Calculated properties

When YKO2 in P63/mmc, #194 is calculated with HSE, the lattice constant a is 3.449 Å, the lattice parameter c is 12.44 Å, the density is 4.146 g cm⁻³, the average nearest-neighbour interatomic distance is 2.423 Å and the shortest interatomic contact is 2.299 Å. When the CuHf3(110) surface in P4/mmm, #123 (film 8.8 angstroms in thickness) is calculated with rVV10 (remark: doubtful), the near-Fermi-level density of states (DOS, window half-width ≈ 0.2 eV) is 1.256 states/eV per atom. When Re substituting for Si in 1T-SiTe2 in P-3m1 (11.1% Re) is calculated with OFR2, the near-Fermi-level density of states (DOS, window half-width ≈ 0.4 eV) is 0.547 states/eV per atom. We ran MS2 on Sr-site Na in SnPt3Sr2 in R-3m, #166 (1/8 substitution) (remark: doubtful: it includes the strain energy of another functional's geometry) and found that its energy of substitution is 0.81 eV. We ran r2SCAN-L on IrNb3 in Pm-3n, #223 and found that its near-Fermi-level density of states (DOS, window half-width ≈ 0.4 eV) is 0.748 states/eV per atom. We ran r2SCAN+SOC on the ZnPdLa2(110) surface in P21/m, #11 (film 10.6 angstroms in thickness) (remark: doubtful: it includes the strain energy of another functional's geometry) and found that its specific surface energy is 1.07 J/m2. When neutral antisite Ti on the Mo sublattice in Al2MoTi3 in P-3m1, #164 (vs. pure elements, 54 atoms/cell) is calculated with LDA (remark: doubtful: it includes the strain energy of another functional's geometry), the formation enthalpy is 0.68 eV. When Cu5Pt in P2/m, #10 is calculated with MEAM (force field), the frequency of the lowest Γ-point optical mode (negative values denote imaginary frequencies) is 73.22 1/cm.